DFT results

Q³ α-cristobalite SiO2(101) surface (4.9 SiOH nm⁻²), band of the Mo-O stretch of O bonded to Mo (one mode per cell) at the reacting site after the step O-MoOCl3* + H2S → O-MoOCl2(SH)* + HCl (earlier: MoOCl4 binds at O-H and loses Cl as HCl), lateral cell size 1.6 nm²
functional: PBEsol
remark: such values missed their lab check in r2SCAN+rVV10; the product may have lower forms
harmonic vibrational wavenumber ν̃: 1025 cm^-1